Computed values

Formula	Space group	Case	Functional	Remark	Specific surface energy [J/m2]
rock-salt ScN(001) surface	Fm-3m	6.8 Å thin film	LDA (VWN)	doubtful: it includes the strain energy of another functional's geometry	1.56
Mg4ZnO5	C2/m	(100) surface, 17.2 Å film	PBE+rVV10L+U	doubtful: it includes the strain energy of another functional's geometry	3.26
chalcopyrite AgGaSe2	I-42d	(110) surface, 6.4 Å film	PET-MAD-S 1.6 (machine-learned potential)	-	0.37
D022 NbPd3	I4/mmm	(100) surface, 3.9 Å film	PBEsol	-	2.34
TaNbAsP(010) surface	Pc	14.3 Å thin film	SCAN	doubtful: it includes the strain energy of another functional's geometry	2.09
GeSiN<sub>2</sub>O(010) surface	Cm	9.0 Å thin film	PBE+D3	doubtful: it includes the strain energy of another functional's geometry	1.92
barium magnesium nitride BaMg<sub>2</sub>N<sub>2</sub>	P2/m	(110) surface plane, 8.0 Å thin film	PET-OMAD-S (machine-learned potential)	-	0.19
theta-CuGa2	P4/mmm	(001) surface, 17.3 Å film	PET-OMat-S (machine-learned potential)	-	0.77
rock-salt BaO	Fm-3m	(001) surface, 5.5 Å film	SCAN	doubtful: it includes the strain energy of another functional's geometry	0.34
C3HfNbW2 (11-20)	R3m	6.3-Å-thick slab	PET-OMat-S (machine-learned potential)	-	2.71
Cd<sub>3</sub>ZnS<sub>2</sub>Se<sub>2</sub>(11-20) surface	R3m	10.3 Å thin film	PBEsol	-	0.30
sodium bismuth telluride NaBiTe<sub>2</sub>	R-3m	(11-20) surface plane, 9.0 Å thin film	PBEsol	doubtful: it includes the strain energy of another functional's geometry	0.35
Sr<sub>2</sub>HfSiO<sub>6</sub>(110) surface	Fm-3m	8.2 Å thin film	PBEsol	-	2.44
hexagonal Ni<sub>3</sub>Sn(0001) surface	-	6.3 Å thin film	PBE	doubtful: it includes the strain energy of another functional's geometry	1.55
wurtzite CdTe	P63mc	(11-20) surface, 4.7 Å film	PBEsol	doubtful: it includes the strain energy of another functional's geometry	0.22
Ta<sub>2</sub>TiGe<sub>2</sub>Si<sub>4</sub>(001) surface	C222	6.7 Å thin film	PET-MAD-S 1.6 (machine-learned potential)	-	2.38
α-NaS(10-10) surface	-	17.7 Å thin film	PBE	-	0.43
InGaAsBi	R3m	(11-20) surface, 6.6 Å film	r2SCAN+D4	doubtful: it includes the strain energy of another functional's geometry	0.58
iridium palladium germanide IrPdGe	P4/nmm	(100) surface plane, 9.6 Å thin film	PBEsol	-	1.60
Hf3C2N	Immm	(001) surface, 14.6 Å film	PBE	doubtful: it includes the strain energy of another functional's geometry	4.11
δ-AuSn(10-10) surface	-	7.5 Å thin film	PBE+D3(BJ)	doubtful: it includes the strain energy of another functional's geometry	0.97
WGeSi	I4mm	(100) surface, 9.8 Å film	r2SCAN	-	2.46
1T-PdTe<sub>2</sub>(10-10) surface	-	14.0 Å thin film	PBEsol	-	0.58
SnO2	I-4	(100) surface, 10.0 Å film	PBE	-	0.07